DFT results

P-type transport in Zn4B6O12Te [I-43m] was studied in HSE06+SOC (remark: The holes are so heavy that they may hop rather than move in bands, which the calculation assumes), where its Seebeck coefficient at 300 K (doping 1e+18 per cm³) equals 779 μV/K, its Seebeck coefficient at 300 K (doping 1e+19 per cm³) equals 581 μV/K, its Seebeck coefficient at 300 K (doping 1e+20 per cm³) equals 383 μV/K and its Seebeck coefficient at 300 K (doping 1e+21 per cm³) equals 187 μV/K.

Holes in Y2CrN4 [P21/m] was studied in r²SCAN+SOC, where its Seebeck coefficient at 300 K (doping 1e+18 per cm³) equals 616 μV/K, its Seebeck coefficient at 300 K (doping 1e+19 per cm³) equals 418 μV/K, its Seebeck coefficient at 300 K (doping 1e+20 per cm³) equals 223 μV/K and its Seebeck coefficient at 300 K (doping 1e+21 per cm³) equals 64 μV/K.

Holes in B2CS [I-42d] was studied in r²SCAN+SOC, where its Seebeck coefficient at 300 K (doping 1e+18 per cm³) equals 470 μV/K, its Seebeck coefficient at 300 K (doping 1e+19 per cm³) equals 277 μV/K, its Seebeck coefficient at 300 K (doping 1e+20 per cm³) equals 110 μV/K and its Seebeck coefficient at 300 K (doping 1e+21 per cm³) equals 37 μV/K.

Within HSE06+SOC, n-type carriers in BaAg2MgV2O8 [P-3] is found to have a Seebeck coefficient at 300 K (doping 1e+18 per cm³) of -512 μV/K, a Seebeck coefficient at 300 K (doping 1e+19 per cm³) of -318 μV/K, a Seebeck coefficient at 300 K (doping 1e+20 per cm³) of -166 μV/K and a Seebeck coefficient at 300 K (doping 1e+21 per cm³) of -109 μV/K.

Within r²SCAN+SOC, p-type transport in Nb2Be17 [R-3m] (remark: The undoped crystal's own electrons and holes change the coefficient by 10 μV/K or more up to 10²¹ per cm³ at 300 K, up to 10²¹ at 600 K and up to 10²¹ at 900 K, and the second set's often at heavier doping and lower temperature too. Those values hang on the overlap, and on giving electrons and holes the same relaxation time) is found to have a Seebeck coefficient at 300 K (doping 1e+18 per cm³) of 4 μV/K, a Seebeck coefficient at 300 K (doping 1e+19 per cm³) of 4 μV/K, a Seebeck coefficient at 300 K (doping 1e+20 per cm³) of 4 μV/K and a Seebeck coefficient at 300 K (doping 1e+21 per cm³) of 1 μV/K.

Within HSE06+SOC, n-type carriers in Cu2B2Se3S [C2] is found to have a Seebeck coefficient at 300 K (doping 1e+18 per cm³) of -381 μV/K, a Seebeck coefficient at 300 K (doping 1e+19 per cm³) of -193 μV/K, a Seebeck coefficient at 300 K (doping 1e+20 per cm³) of -74 μV/K and a Seebeck coefficient at 300 K (doping 1e+21 per cm³) of -34 μV/K.

Within r²SCAN+SOC, n-type carriers in tetragonal strontium molybdate(VI) is found to have a Seebeck coefficient at 300 K (doping 1e+18 per cm³) of -627 μV/K, a Seebeck coefficient at 300 K (doping 1e+19 per cm³) of -430 μV/K, a Seebeck coefficient at 300 K (doping 1e+20 per cm³) of -237 μV/K and a Seebeck coefficient at 300 K (doping 1e+21 per cm³) of -82 μV/K.

P-type transport in KSe3 [C2] was studied in HSE06+SOC, where its Seebeck coefficient at 300 K (doping 1e+18 per cm³) equals 480 μV/K, its Seebeck coefficient at 300 K (doping 1e+19 per cm³) equals 285 μV/K, its Seebeck coefficient at 300 K (doping 1e+20 per cm³) equals 118 μV/K and its Seebeck coefficient at 300 K (doping 1e+21 per cm³) equals 42 μV/K.

N-type carriers in HfTi3O8 [P-1] was studied in r²SCAN+SOC (remark: The electrons are so heavy that they may hop rather than move in bands, which the calculation assumes), where its Seebeck coefficient at 300 K (doping 1e+18 per cm³) equals -763 μV/K, its Seebeck coefficient at 300 K (doping 1e+19 per cm³) equals -564 μV/K, its Seebeck coefficient at 300 K (doping 1e+20 per cm³) equals -367 μV/K and its Seebeck coefficient at 300 K (doping 1e+21 per cm³) equals -180 μV/K.

N-type carriers in Sc2Te3 (scandium sesquitelluride) [P21/m] was studied in r²SCAN+SOC (remark: The undoped crystal's own electrons and holes change the coefficient by 10 μV/K or more up to 10¹⁸ per cm³ at 300 K, up to 10¹⁹ at 600 K and up to 10²⁰ at 900 K, and the second set's often at heavier doping and lower temperature too. Those values, of which some even have their sign reversed, hang on the gap, and on giving electrons and holes the same relaxation time. r2SCAN usually makes a gap too narrow. HSE06 gives these bands a gap of 0.56 eV), where its Seebeck coefficient at 300 K (doping 1e+18 per cm³) equals -442 μV/K, its Seebeck coefficient at 300 K (doping 1e+19 per cm³) equals -380 μV/K, its Seebeck coefficient at 300 K (doping 1e+20 per cm³) equals -201 μV/K and its Seebeck coefficient at 300 K (doping 1e+21 per cm³) equals -63 μV/K.

P-type transport in GaAl2Te3 [C2/m] was studied in r²SCAN+SOC, where its Seebeck coefficient at 300 K (doping 1e+18 per cm³) equals 509 μV/K, its Seebeck coefficient at 300 K (doping 1e+19 per cm³) equals 313 μV/K, its Seebeck coefficient at 300 K (doping 1e+20 per cm³) equals 134 μV/K and its Seebeck coefficient at 300 K (doping 1e+21 per cm³) equals 28 μV/K.

Within HSE06+SOC, p-type transport in ThNI (thorium nitride iodide) [P4/nmm] is found to have a Seebeck coefficient at 300 K (doping 1e+18 per cm³) of 415 μV/K, a Seebeck coefficient at 300 K (doping 1e+19 per cm³) of 225 μV/K, a Seebeck coefficient at 300 K (doping 1e+20 per cm³) of 83 μV/K and a Seebeck coefficient at 300 K (doping 1e+21 per cm³) of 64 μV/K.